subsurface N interstitial in Nb(110) (1.6 nitrogen atoms per nm², in the most stable of the sites lying 2.15 to 4.3 Å under the surface) was studied in BEEF-vdW on rescaled rev-vdW-DF2 geometries (remark: the same calculation in rev-vdW-DF2 missed its lab check on pure metals), where its absorption energy of N relative to NH3(g) − 3/2 H2(g) (negative = exothermic) equals -1.48 eV and its energy referenced to nitrogen adsorbed on the surface equals 0.16 eV.
Within HISS, a pair made of a silicon monovacancy and titanium replacing silicon in 4H-SiC (hk configuration on Si sites, total magnetic moment 2 μ_B for q = -2 and 1 μ_B for q = -3) (remark: this method missed its lab check) is found to have a trap level E_t − E_v (2−/3−) of 3.00 eV and a trap depth E_c − E_t (2−/3−) of 0.69 eV.